Computed values

r²SCAN+D3(BJ)-ATM run on Y3MoO6 (R-3), Mo-site Nb (site 2 of 2), substituted fraction x = 1/4 finished: cell spin magnetic moment = 11 μ_B, max. atomic spin moment m_s = 1.979 μ_B